Calculated properties

PBE+U run on Eu2ZnB6O12 in R-3 finished: a-axis length = 6.978 Å, lattice parameter c = 16.74 Å
DFT (PBE) run on tantalum (Ta) in Im3̄m, No. 229 finished: density = 16.42 g/cm3, mean NN distance = 2.875 Å, a-axis length = 3.320 Å, average Ta-site bond length (8 nearest neighbors) = 2.875 Å [measured: density = 16600 kg/m³ (at STP), a = 3.303 Å (body-centered cubic, 293 K)]